{"compound": "adsorbate-free Mo(110)", "system": "surface Mo atom (bonded to 10 Mo, and to O of the adsorbate; 0.1 Å above the adsorbate-free surface's top heavy atom; one of 2 alike) beside intact adsorbed tBuOH, at a coverage of 0.89/nm²", "method": "PBEsol ΔSCF on r²SCAN+rVV10 geometries", "remark": "its lab check passed, but had no case like this", "Mo 3d5/2 binding energy (referenced to the Fermi level, calibrated to one measured line) [eV]": 227.79, "Mo 3d5/2 core-level shift with respect to the substrate line [eV]": -0.11}
{"compound": "adsorbate-free Cu(100)", "system": "Mo atom (bonded to 2 O and 2 Cl, and to Cu of the surface) of intact adsorbed MoO2Cl2, at a coverage of 0.99/nm²", "method": "PBEsol ΔSCF on r²SCAN+rVV10 geometries", "remark": "its lab check passed, but had no case like this; its calibration, in a metal, may not carry over; at best metastable, as a reacted form is lower; less sure for a transition metal in a compound", "Mo 3d5/2 binding energy (referenced to the Fermi level, calibrated to one measured line) [eV]": 229.49}